First-principles data

With r2SCAN meta-GGA, we obtain for the (111) surface plane of Na$_{4}$Al$_{3}$HSi$_{3}$O$_{14}$ [Cc, monoclinic] (remark: may be polar) a surface energy per unit area of 1.2 J/m^2.